Simulation summary

In₃Sc₅N₈ [Fmm2, orthorhombic], neutral N vacancy (site 2 of 4), 32-atom cell, from the pure elements by OFR2 (remark: doubtful: it includes the strain energy of another functional's geometry) -> formation energy E_f 3.35 eV
MgPd2Zn [I4/mmm], neutral Zn vacancy, 32-atom cell, from the pure elements by DFT-PBEsol -> formation energy E_f 2.03 eV